Calculated properties

IGZO, oxygen recoil atom, layered Ga/Zn-ordered structure (b < a < c), 1 Ga + 3 In bonded neighbours, 182-atom box, T = 0 K, kick tilted about 3° from [100], 62° off the nearest bond direction, miss distance 0.9 Å to the In atom 3.9 Å ahead, single 14.3 eV run | PBEsol on r²SCAN geometries (remark: not checked against measurements; may depend on the k-points and the cell's size) | total formation energy of the relaxed residual defects: 4.97 eV
WS2, recoiling W atom, 2H polytype, bonded to 6 S, 150-atom cell at 0 K, at r2SCAN+rVV10's lattice, kicked about 3° off the line of one of its bonds, away from that neighbour, 42° from pointing at a bonded neighbour, 47° from the c axis, on a line that passes 1.3 Å from the S atom 3.8 Å ahead, one trajectory after a recoil of 20.6 eV | PBEsol on r²SCAN geometries (remark: not checked against measurements) | total formation energy of the relaxed residual defects: 9.25 eV
BN, recoiling B atom, hexagonal BN structure, bonded to 3 N, 192-atom cell at 0 K, at r2SCAN+rVV10's lattice, kicked along [-1 0.31 0.69 0.57], 47° from pointing at a bonded neighbour, on a line that passes 0.8 Å from the N atom 4.0 Å ahead | r²SCAN molecular dynamics (remark: not checked against measurements; run without spin, though a magnetic state lies lower) | excess energy of the relaxed damaged cell over the undamaged cell following a recoil of 42.8 eV: 18.34 eV
Si2N2O, recoiling Si atom, sinoite structure, axes c < b < a, bonded to 3 N and 1 O, 200-atom cell at 0 K, kicked about 3° off [010], 31° from pointing at a bonded neighbour, on a line that passes 0.9 Å from the N atom 1.5 Å ahead, one trajectory after a recoil of 51.4 eV | PBEsol on r²SCAN geometries (remark: not checked against measurements) | total formation energy of the relaxed residual defects: 13.03 eV
AlAs (space group F-43m), recoiling As atom, bonded to 4 Al, 144-atom cell at 0 K, kicked about 3° off [110], 33° from pointing at a bonded neighbour, on a line that passes 0.2 Å from the As atom 4.0 Å ahead, one trajectory after a recoil of 32.6 eV | PBEsol on r²SCAN geometries (remark: not checked against measurements) | total formation energy of the relaxed residual defects: 4.95 eV